Computed values

compound & space group & theory & remark & ΔH_mix relative to HfZrPtS6 (Cm) and HfZrPtTe6 (Cm) [meV atom⁻¹] \\
\hline
monoclinic HfZrPtTe4S2 & Cm & LAK & doubtful: it includes the strain energy of another functional's geometry & 131.0 \\
monoclinic HfZrPtTe5S & Cm & HSE06 & doubtful: it includes the strain energy of another functional's geometry & 39.30 \\